At the DFT (r2SCAN) level, Ti$_{4}$AlC$_{2}$Se [P-6m2] (on the lattice of Ti4GaC2Se) shows an average nearest-neighbor distance of 2.283 Å and an Al-site bond length averaged over the 12 nearest neighbours of 3.015 Å.

According to DFT (PBEsol), NbVN$_{2}$ [P3m1] (on the lattice of NbAlN2) has an average nearest-neighbor distance of 1.896 Å and a V-site bond length averaged over the 4 nearest neighbours of 1.907 Å.